DFT results

compound & space group & case & method & remark & result & lab value \\
\hline
monoclinic NiAuIn$_{2}$ & P2/m, #10 & -1.5% biaxial strain parallel to (100) & PET-OMat-S (machine-learned potential) & - & E$_{strain}$ 2.694 meV/atom; direction-averaged in-plane stress σ$_{ip}$ (positive for tension) -1.432 GPa & - \\
tetragonal VNi$_{2}$ & I4/mmm, #139 & constrained to the TaNi$_{2}$ lattice & PBE & - & mean nearest-neighbour distance 2.565 Å; mean bond length between the V site and its 10 nearest neighbours 2.601 Å & - \\
orthorhombic Si$_{2}$As$_{2}$O & Cmc2$_{1}$, #36 & -2.25% biaxial strain parallel to (100) & PBEsol+D3(BJ) & - & electron effective mass 0.35 mₑ & - \\
hexagonal YSc & P-6m2, #187 & (0001) biaxial strain, ε$_{∥}$ = +2.4%, ε$_{⊥}$ = 0 & PBE & without LO-TO splitting & top zone-centre optical mode 184 cm⁻¹ & - \\
tetragonal Eu$_{2}$CoSi$_{2}$O$_{7}$ & P-42$_{1}$m, #113 & - & PBE+U & - & largest local spin magnetic moment μ$_{spin}$ 6.730 Bohr magnetons & - \\
tetragonal ordered Ni$_{3}$Ge$_{0.5}$Si$_{0.5}$ & P4/mmm, #123 & -1% biaxial strain parallel to (001) & LDA & doubtful: the average over energy may be far from the value at the Fermi level itself, and can even change the other way & DOS near E$_{F}$ (about ±0.2 eV) 0.457 states/eV per atom & - \\
Al1 Bi2 O6 Ti1 & P4/mmm & at 6 GPa & MACE-MPA-0 (machine-learned potential) & - & volume per atom 11 A^3/atom & - \\
trigonal TiSiC$_{2}$ & P3m1, #156 & constrained to the HfSiC$_{2}$ lattice & LDA & - & computed min. direct gap 1.287 eV & - \\
trigonal MgCdZnSe$_{3}$ & P3m1, #156 & - & PBEsol & - & min. optical phonon freq. at Γ (imag. as negative) 33.33 cm⁻¹ & - \\
tetragonal ZrSi$_{5}$N$_{8}$ & I-4, #82 & -1.5% biaxial strain parallel to (001) & GFN1-xTB (tight binding) & doubtful & orientationally averaged effective hole mass (harmonic average) 3.335 mₑ & - \\
orthorhombic ordered Sc$_{0.8}$In$_{0.2}$N & Immm, #71 & +3% biaxial strain parallel to (001) & r2SCAN & - & E$_{strain}$ 28.18 meV/atom; direction-averaged in-plane stress σ$_{ip}$ (positive for tension) 12.66 GPa & - \\
hexagonal MoSeTe & P-6m2, #187 & - & PBE+D3(BJ) & doubtful & electron effective mass 0.48 mₑ & - \\
orthorhombic Pb$_{2}$TiSnO$_{6}$ & Pmm2, #25 & applied [010]–[001] shear of +1.8% & PBEsol & - & electron effective mass 0.58 mₑ & - \\
zinc-blende GaN & F-43m, #216 & - & PBEsol & - & computed E$_{gap}$ 1.7 eV & band gap 3.3 eV (zincblende, 0 K) \\
CuPt-ordered GaAlAs2 & R3m & - & AM05 & - & computed E$_{gap}$ 1.0 eV & - \\
β-K$_{2}$CO$_{3}$ & C2/c, #15 & uniaxially strained by +1.5% along [010], zero transverse strain & PBE & - & E$_{strain}$ 0.653 meV/atom; uniaxial tensile stress (negative in compression) 1.003 GPa & - \\